Computed values

With r2SCAN+rVV10, we obtain for V2Se3S (P-6m2) a density ρ of 5.17 g/cm³, an energy relative to competing phases of 32 meV atom⁻¹, a cohesive energy E_c of 4.40 eV atom⁻¹ and an electronic density of states at the Fermi level N(E_F) of 0.07 per eV per atom.

Calculations on Pd6CuSb (C2/m) with r2SCAN yield a density ρ of 11.28 g/cm³, an energy relative to competing phases of 18 meV atom⁻¹, a cohesive energy E_c of 4.13 eV atom⁻¹ and an electronic density of states at the Fermi level N(E_F) of 0.41 per eV per atom.

With r2SCAN+U, we obtain for monoclinic Mg2V4O9 (#9) a density ρ of 4.39 g/cm³ and an energy relative to competing phases of 34 meV atom⁻¹.

Calculations on cubic MgIn2S4 (#227) with r2SCAN+rVV10 yield a density ρ of 4.08 g/cm³, an energy relative to competing phases of -10 meV atom⁻¹ and a cohesive energy E_c of 3.82 eV atom⁻¹. When it is measured, the density is 4.132 g/cm³ (spinel, X-ray density).

Calculations on CoZn15Sn16Sb16As16 (P1) with r2SCAN+rVV10 yield a density ρ of 5.68 g/cm³, an energy relative to competing phases of 30 meV atom⁻¹, a cohesive energy E_c of 2.94 eV atom⁻¹ and an electronic density of states at the Fermi level N(E_F) of 0.00 per eV per atom.

With r2SCAN, we obtain for arsenopyrite-type RuSbTe a density ρ of 8.70 g/cm³, an energy relative to competing phases of 18 meV atom⁻¹ and a cohesive energy E_c of 4.06 eV atom⁻¹. Experimentally, it has a density of 8.87 g/cm³ (arsenopyrite type, 298 K, X-ray density).

Calculations on CuZn2InSe4 (I-4) with r2SCAN yield a density ρ of 5.49 g/cm³ and a cohesive energy E_c of 3.12 eV atom⁻¹.

Calculations on Mg30CoVO32 (P4/mmm) with r2SCAN+U yield a density ρ of 3.75 g/cm³ and an energy relative to competing phases of 18 meV atom⁻¹.

With r2SCAN+rVV10, we obtain for orthorhombic Hg(OH)F (#19) a density ρ of 7.93 g/cm³, an energy relative to competing phases of -13 meV atom⁻¹ and a cohesive energy E_c of 2.87 eV atom⁻¹.

With r2SCAN, we obtain for tetragonal NbMn2Pd9 (#123) a density ρ of 10.69 g/cm³, an energy relative to competing phases of 14 meV atom⁻¹, a cohesive energy E_c of 4.56 eV atom⁻¹ and an electronic density of states at the Fermi level N(E_F) of 0.55 per eV per atom.

Calculations on orthorhombic perovskite LaYO3 with r2SCAN yield a density ρ of 6.00 g/cm³, an energy relative to competing phases of 16 meV atom⁻¹ and a cohesive energy E_c of 7.07 eV atom⁻¹.

With r2SCAN, we obtain for tetragonal Co8Ni23Os (#123) a density ρ of 9.69 g/cm³, an energy relative to competing phases of 48 meV atom⁻¹, a cohesive energy E_c of 4.74 eV atom⁻¹ and an electronic density of states at the Fermi level N(E_F) of 1.14 per eV per atom.

Calculations on monoclinic Sn3F8 (#14) with r2SCAN+rVV10 yield a density ρ of 5.12 g/cm³, an energy relative to competing phases of -22 meV atom⁻¹ and a cohesive energy E_c of 4.21 eV atom⁻¹.

Calculations on MgHg12Cd11O24 (C2/m) with r2SCANh yield a density ρ of 8.80 g/cm³ and an energy relative to competing phases of 3 meV atom⁻¹.

Calculations on monoclinic Zn2Si2AsP3 (#5) with r2SCAN yield a density ρ of 3.78 g/cm³, an energy relative to competing phases of 4 meV atom⁻¹ and a cohesive energy E_c of 3.53 eV atom⁻¹.

With vdW-DF3-opt2, we obtain for tetragonal Ti3Te2 (#139) a density ρ of 6.17 g/cm³, an energy relative to competing phases of 81 meV atom⁻¹ and an electronic density of states at the Fermi level N(E_F) of 0.88 per eV per atom.

Calculations on rhombohedral B2CS (#160) with r2SCAN+rVV10 yield a density ρ of 2.47 g/cm³, an energy relative to competing phases of 206 meV atom⁻¹ and a cohesive energy E_c of 5.95 eV atom⁻¹.

With r2SCAN, we obtain for hexagonal SrAl2O4 (#173) a density ρ of 3.55 g/cm³, an energy relative to competing phases of 7 meV atom⁻¹ and a cohesive energy E_c of 6.22 eV atom⁻¹.

Calculations on orthorhombic TaFeSi (#62) (without spin polarization) with r2SCAN yield a density ρ of 11.14 g/cm³, a cohesive energy E_c of 6.24 eV atom⁻¹ and an electronic density of states at the Fermi level N(E_F) of 0.712 per eV per atom.

With r2SCAN+rVV10, we obtain for tetragonal DyCr4Al8 (#139) a density ρ of 4.66 g/cm³, an energy relative to competing phases of -1 meV atom⁻¹ and an electronic density of states at the Fermi level N(E_F) of 0.28 per eV per atom.

Calculations on monoclinic Ta3Nb2Ge4 (#14) with r2SCAN yield a density ρ of 11.15 g/cm³, an energy relative to competing phases of 79 meV atom⁻¹, a cohesive energy E_c of 6.15 eV atom⁻¹ and an electronic density of states at the Fermi level N(E_F) of 0.48 per eV per atom.

With r2SCAN, we obtain for monoclinic Ta11IrSi24 (#5) a density ρ of 9.23 g/cm³, an energy relative to competing phases of 47 meV atom⁻¹, a cohesive energy E_c of 6.17 eV atom⁻¹ and an electronic density of states at the Fermi level N(E_F) of 0.25 per eV per atom.

Calculations on tetragonal VBe16Ge15As32 (#81) with r2SCANh yield a density ρ of 4.83 g/cm³ and an energy relative to competing phases of 24 meV atom⁻¹.

Calculations on triclinic FePd15Se32 (#2) with r2SCAN yield a density ρ of 6.92 g/cm³, an energy relative to competing phases of 21 meV atom⁻¹ and a cohesive energy E_c of 3.37 eV atom⁻¹.

With r2SCAN+rVV10, we obtain for Mg4HgSe5 (P3m1) a density ρ of 4.32 g/cm³, an energy relative to competing phases of 27 meV atom⁻¹ and a cohesive energy E_c of 3.35 eV atom⁻¹.

Calculations on Li2Mn3Si3O10 (C2/c) with r2SCAN+U yield a density ρ of 3.48 g/cm³ and an energy relative to competing phases of 19 meV atom⁻¹.

Calculations on orthorhombic BiGaSe (#62) with r2SCAN+rVV10 yield a density ρ of 7.16 g/cm³ and a cohesive energy E_c of 3.17 eV atom⁻¹.

With r2SCAN, we obtain for IrNb15N16 (Fmm2) a density ρ of 8.77 g/cm³, an energy relative to competing phases of 161 meV atom⁻¹, a cohesive energy E_c of 6.76 eV atom⁻¹ and an electronic density of states at the Fermi level N(E_F) of 0.20 per eV per atom.

With r2SCAN+rVV10, we obtain for monoclinic CrPSe3 (#12) a density ρ of 4.82 g/cm³, an energy relative to competing phases of 22 meV atom⁻¹ and a cohesive energy E_c of 3.53 eV atom⁻¹.

With r2SCAN, we obtain for rhombohedral MgHfO3 (#161) a density ρ of 7.36 g/cm³, an energy relative to competing phases of 35 meV atom⁻¹ and a cohesive energy E_c of 6.78 eV atom⁻¹.

With PBE0, we obtain for tetragonal Ba8Sr23CaO32 (#123) a density ρ of 5.25 g/cm³ and an energy relative to competing phases of 47 meV atom⁻¹.

With r2SCAN, we obtain for hexagonal HfBe2 (#191) a density ρ of 8.34 g/cm³, an energy relative to competing phases of 2 meV atom⁻¹, a cohesive energy E_c of 4.88 eV atom⁻¹ and an electronic density of states at the Fermi level N(E_F) of 0.49 per eV per atom. In experiments on it, the density is 8.322 g/cm³ (X-ray density).